First-principles data

formula, system, functional, remark, result
a-InGaZnO4 at a low density of 5.24 g/cm³, "O atom (bonded to 1 In, 1 Ga and 2 Zn; 2.79 Å from the defect) at an O vacancy holding one H (charge +1; as H on metal; the missing O was bonded to 1 In, 1 Ga and 1 Zn; nearest metals Zn at 1.9 Å, In at 2.2 Å, Zn at 2.7 Å, Ga at 2.9 Å and In at 3.2 Å)", LAK on r2SCAN geometries, "such values missed their lab check; a learned potential made the glass; the sign means little, as η is near 1", quadrupole coupling C_Q of ¹⁷O 2.40 MHz
(101) face of alpha-cristobalite SiO2 carrying 4.9 hydroxyls per square nanometre as single silanols, "surface O atom (bonded to H and Si, and to Ge of the adsorbate; donating an H bond to O; level with the adsorbate-free surface's top heavy atom) beside intact adsorbed GeCl2, coverage 0.61 per nm²", r2SCAN ΔSCF on r2SCAN+rVV10 geometries, "its lab check passed, but had no case like this", "core-level O 1s binding energy (from the vacuum level of the adsorbate-free surface, calibrated to one measured line) 539.28 eV; core-level O 1s binding-energy shift (relative to the substrate's own line) 1.31 eV; initial-state part of the O 1s shift (relative to the substrate's own line) 1.40 eV; final-state (screening) part of the O 1s shift (relative to the substrate's own line) -0.09 eV"